HSE06 gives BaCeO2I (space group Cmcm) a calculated least direct gap of 2.56 eV. HSE06 gives NiCu₂Rb₃F₉ (space group P3̄m1) a calculated least direct gap of 3.13 eV. r2SCAN gives ReYLi₂N₄ (space group C2) a calculated least direct gap of 2.89 eV and a calculated band gap with spin-orbit coupling of 2.63 eV. HSE06 gives Na₂SiS₃ (space group P2₁/c) a calculated least direct gap of 4.59 eV and a calculated band gap with spin-orbit coupling of 4.59 eV. HSE06 gives Pu₂AgRb₃O₉ (space group P3̄m1) a calculated least direct gap of 2.24 eV. HSE06 gives PuCdNaCl₆ (space group P3̄1c) a calculated least direct gap of 3.71 eV. r2SCAN predicts that AcIO5 (space group C2/c) has a calculated least direct gap of 2.14 eV and a calculated band gap with spin-orbit coupling of 2.03 eV. HSE06 gives C₈H₉I₃O₂Te (space group P1̄) a calculated least direct gap of 2.37 eV, a calculated band gap with spin-orbit coupling of 2.10 eV and a calculated least direct gap with spin-orbit coupling of 2.27 eV. HSE06 gives Np₃CoTl₂O₁₂ (space group C2/m) a calculated least direct gap of 2.70 eV. HSE06 gives AuSBr (space group P2₁/c) a calculated least direct gap of 1.97 eV, a calculated band gap with spin-orbit coupling of 1.87 eV and a calculated least direct gap with spin-orbit coupling of 1.95 eV. HSE06 gives RbSbSO₄F₂ (space group Pna2₁) a calculated least direct gap of 6.41 eV, a calculated band gap with spin-orbit coupling of 6.13 eV and a calculated least direct gap with spin-orbit coupling of 6.30 eV. HSE06 gives C₃₀H₃₈S₁₂ (space group P1̄) a calculated least direct gap of 2.35 eV and a calculated band gap with spin-orbit coupling of 2.35 eV. HSE06 gives C₂N₃S₃ (space group P2₁/c) a calculated least direct gap of 1.56 eV. HSE06 gives Fe₄GeO₈ (space group C2/m) a calculated least direct gap of 3.59 eV. HSE06 predicts that PdRbPS₄ (space group I4/mcm) has a calculated least direct gap of 2.75 eV and a calculated band gap with spin-orbit coupling of 2.59 eV. HSE06 predicts that NaPaBr4 (space group C2/m) has a calculated least direct gap of 1.10 eV. HSE06 predicts that HfBaS₃ (space group R3̄) has a calculated least direct gap of 3.53 eV, a calculated band gap with spin-orbit coupling of 3.45 eV and a calculated least direct gap with spin-orbit coupling of 3.51 eV. HSE06 predicts that V₃SbO₉ (space group Cc) has a calculated least direct gap of 3.02 eV, a calculated band gap with spin-orbit coupling of 2.99 eV and a calculated least direct gap with spin-orbit coupling of 3.02 eV. HSE06 gives CuLiRbF₆ (space group Imma) a calculated least direct gap of 0.51 eV. r2SCAN+U+rVV10 gives MoTlRbBr₆ (space group P3̄1c) a calculated least direct gap of 1.33 eV and a calculated band gap with spin-orbit coupling of 0.52 eV. HSE06 predicts that Tm₂H₄Se (space group R3̄m) (remark: 4f levels left out) has a calculated least direct gap of 2.22 eV. HSE06 predicts that ScNiBaSe₃ (space group C2/m) has a calculated least direct gap of 0.97 eV. HSE06 predicts that AgAs2Br (space group P3m1) has a calculated least direct gap of 1.51 eV and a calculated band gap with spin-orbit coupling of 1.02 eV. r2SCAN gives Li3AcP2 (space group P-3m1) a calculated least direct gap of 1.30 eV and a calculated band gap with spin-orbit coupling of 1.03 eV. HSE06 gives MoUCdO₆ (space group P4₂nm) a calculated least direct gap of 1.61 eV. HSE06 gives CeLi₂Rb₂O₄ (space group C2/m) a calculated least direct gap of 4.29 eV and a calculated band gap with spin-orbit coupling of 4.19 eV. HSE06 predicts that CsFeS₂O₈ (space group P3̄) has a calculated least direct gap of 3.72 eV. r2SCAN+U predicts that LiGa4VO8 (space group C2/m) has a calculated least direct gap of 1.64 eV. HSE06 gives CaMg2Al2N4 (space group Cm) a calculated least direct gap of 3.50 eV and a calculated band gap with spin-orbit coupling of 3.40 eV. GW (G0W0@r2SCAN) predicts that Nb₃ZrO₆ (space group R3̄) has a calculated least direct gap of 2.17 eV, a quasiparticle weight at valence top of 0.75, a quasiparticle weight at conduction bottom of 0.76, a calculated band gap with spin-orbit coupling of 1.95 eV and a calculated least direct gap with spin-orbit coupling of 2.16 eV. HSE06 predicts that MnDyCsBr₆ (space group P312) (remark: 4f levels left out) has a calculated least direct gap of 4.87 eV. HSE06 gives CuLaBaSeS₂ (space group Cmcm) a calculated least direct gap of 2.32 eV and a calculated band gap with spin-orbit coupling of 2.15 eV.